{"compound": "(10-10)-oriented Mg2ZnO3 surface", "space_group": "No. 164", "system": "5.1 Å film", "method": "WC", "calculated band gap [eV]": 1.99}
{"compound": "Nb2O5", "space_group": "Pmmn", "system": "(010) surface, 12.9 Å film", "method": "GGA-PBE", "calculated band gap [eV]": 1.37, "experiment": "Nb2O5 (phase not stated): band gap = 3.4 eV (n-type)"}